Be3ReO2(OH)N2 in Pm, monoclinic, gap: HSE06, wavelength: 589, thickness: 500 / r2SCAN+rVV10 with independent particles and HSE06's gap, at 589 nm / refractive index n at 589 nm (below the direct band gap) 2.54 / birefringence at 589 nm (if below the direct band gap) 0.457
KNi2CoO4(021) in Cmmm, orthorhombic / r2SCAN meta-GGA / H2 adsorption energy ΔE_ads in the molecular state from r2SCAN -0.08 eV
Na12Fe12Te7SeO48 in R-3 / r2SCAN+rVV10 / atomic volume 12.0 Å^3/atom
InGa3O6 in P-1, interstitial H / derived from HSE06, and from a hydrogen-like model (on r2SCAN's band mass), and from the study of a defect (r2SCAN, against HSE06's band edges) / E_form(H⁺) at the H donor level 1.45 eV
MgZn3TeS3 in P3m1, trigonal / r2SCAN+rVV10 / atomic volume 22.3 Å^3/atom
Hf12O23(001) in Cm, monoclinic / r2SCAN meta-GGA / surface formation energy 1.04 J/m^2
antifluorite Mg2Sn in Fm-3m, cubic / HSE06 hybrid DFT / calculated band-gap energy 0.22 eV [expt.: band gap 0.33 eV (C1)]
CsHf12In3Bi3 in Amm2, orthorhombic / r2SCAN+rVV10 / atomic volume 25.4 Å^3/atom